Simulation summary

When a (010) slab of Cu2GeSe3 (Cc) (17.6 Å thick film) is calculated with PBEsol, the γ_surf is 0.43 J m⁻².
We ran optB88-vdW on a (11-20) slab of Si2CGe (P63mc) (3.4 Å thick film) and found that its γ_surf is 0.42 J m⁻².
As measured, SiO2 (amorphous) has a mean surface energy of 0.259 J/m² (296 K, surface enthalpy, dried precipitated silica gel, heat of solution calorimetry). We ran MACE-MPA-0+D3(BJ) (machine-learned potential) on the (110) surface of SiO2 (C2221) (12.9 Å film) and found that its γ_surf is 1.77 J m⁻².
When a (100) slab of tetragonal rutile VO2 (4.6 Å thick film) is calculated with PBE, the γ_surf is 0.59 J m⁻².